DFT results

When one HCl molecule in a-SiO2 is calculated with r2SCAN on r2SCAN+rVV10 geometries (remark: not checked against measurements; a learned potential made the glass), the solution energy at the most stable site (relative to the free gas, negative if bound, median of 5 cells) is -0.19 eV.
We ran rev-vdW-DF2 on r2SCAN+rVV10 geometries on one Kr atom in porous methylated silica glass (SiCOH) containing two CH3 groups per three Si (modeled by Si27C18O45H54) (remark: not checked against measurements; the glass is a bond-switching model) and found that its solution energy at the most stable site (relative to the free gas, negative if bound, median of 5 cells) is -0.23 eV.